First-principles data

amorphous In-Ga-Zn oxide (In:Ga:Zn = 2:1:1), In atom (bonded to 6 O at 2.09 to 2.60 Å), defect-free, quenched sample 7
functional: r²SCAN with semicore states
remark: such values missed their lab check, which had only other elements; a learned potential made the glass
C_Q (e²qQ/h) of ¹¹⁵In: -217 MHz

a-In–Ga–Zn–O with cation ratio In:Ga:Zn = 3:1:2, In atom (bonded to 5 O at 2.09 to 2.36 Å), defect-free, quenched sample 4
functional: HSE06 on r²SCAN geometries
remark: such values missed their lab check, which had only other elements; a learned potential made the glass
C_Q (e²qQ/h) of ¹¹⁵In: -254 MHz

InGaZnO4 in the amorphous state, In atom (bonded to 6 O; 3.48 Å from the defect) at an O vacancy (charge 0; the missing O was bonded to 2 Ga and 1 Zn; nearest metals Ga at 1.4 Å, Ga at 1.5 Å, Zn at 2.8 Å, In at 2.9 Å and In at 3.4 Å)
functional: HSE06 on r²SCAN geometries
remark: such values missed their lab check, which had only other elements; a learned potential made the glass; includes a lasting rearrangement of the glass
C_Q (e²qQ/h) of ¹¹⁵In: -350 MHz

amorphous indium-gallium oxide (3:1 In:Ga), In atom (bonded to 5 O; 3.53 Å from the defect) at an O vacancy (charge +2; the missing O was bonded to 3 In and 1 Ga; nearest metals In at 2.2 Å, Ga at 2.3 Å, In at 2.3 Å, In at 2.8 Å and Ga at 3.1 Å)
functional: r2SCAN meta-GGA
remark: such values missed their lab check, which had only other elements; a learned potential made the glass
C_Q (e²qQ/h) of ¹¹⁵In: -337 MHz
η (EFG): 0.21

a-In–Ga–Zn–O with cation ratio In:Ga:Zn = 10:1:1, In atom (with a share of the trapped electrons; neighbours O at 2.12, 2.19, 2.20, 2.23 and 2.29 Å; nearest metal Zn at 3.06 Å; 2.15 Å from the defect) at an O vacancy (charge 0; the missing O was bonded to 2 In and 1 Ga; nearest metals Ga at 1.8 Å, In at 2.1 Å, In at 2.6 Å, In at 3.1 Å and In at 3.2 Å)
functional: HSE06 on r²SCAN geometries
remark: such values missed their lab check, which had only other elements; a learned potential made the glass; it may ionize in a larger cell
C_Q (e²qQ/h) of ¹¹⁵In: -169 MHz
η (EFG): 0.66

In2O3 in the amorphous state, In atom (bonded to 5 O at 2.05 to 2.30 Å), defect-free, quenched sample 2
functional: LAK on r²SCAN geometries
remark: such values missed their lab check, which had only other elements; a learned potential made the glass
C_Q (e²qQ/h) of ¹¹⁵In: -117 MHz

a-In–Ga–Zn–O with cation ratio In:Ga:Zn = 4:1:1, In atom (bonded to 5 O; 3.87 Å from the defect) at an O vacancy holding one H (charge -1; as H on metal; the missing O was bonded to 2 In and 2 Ga; nearest metals Ga at 1.8 Å, Ga at 2.2 Å, In at 2.3 Å, In at 2.3 Å and Ga at 3.4 Å)
functional: HSE06 on r²SCAN geometries
remark: such values missed their lab check, which had only other elements; a learned potential made the glass; the structure isn't a minimum in HSE06; it may ionize in a larger cell; metals trap two of the electrons, and in HSE06 such forms are almost never as stable as charge +1
C_Q (e²qQ/h) of ¹¹⁵In: -227 MHz

amorphous indium-zinc oxide (1:1 In:Zn), In atom (bonded to 5 O; to 6 O without the defect; 2.33 Å from the defect) at an O vacancy (charge +2; the missing O was bonded to 2 In and 1 Zn; nearest metals In at 2.1 Å, Zn at 2.2 Å, In at 2.3 Å, Zn at 2.9 Å and In at 2.9 Å)
functional: r2SCAN meta-GGA
remark: such values missed their lab check, which had only other elements; a learned potential made the glass
C_Q (e²qQ/h) of ¹¹⁵In: 218 MHz
η (EFG): 0.74

a-In–Ga–Zn–O with cation ratio In:Ga:Zn = 2:1:2, In atom (bonded to 4 O; to 5 O without the defect; 3.00 Å from the defect) at an O vacancy (charge +2; the missing O was bonded to 1 In, 1 Ga and 1 Zn; nearest metals Zn at 2.3 Å, Ga at 2.7 Å, In at 3.0 Å, In at 3.1 Å and Ga at 3.4 Å)
functional: r2SCAN meta-GGA
remark: such values missed their lab check, which had only other elements; a learned potential made the glass
C_Q (e²qQ/h) of ¹¹⁵In: -315 MHz
η (EFG): 0.27